{"compound": "HfPtSi", "space_group": "Pnma", "system": "r2SCAN structure, axes b < a < c", "method": "HSE", "remark": "its Fermi surface is small, so slight doping could change this greatly", "average Fermi velocity [×10⁵ m/s]": 4.50}
{"compound": "Lu3BC3", "space_group": "Cmcm", "system": "r2SCAN structure, axes a < b < c", "method": "LAK", "average Fermi velocity [×10⁵ m/s]": 4.59}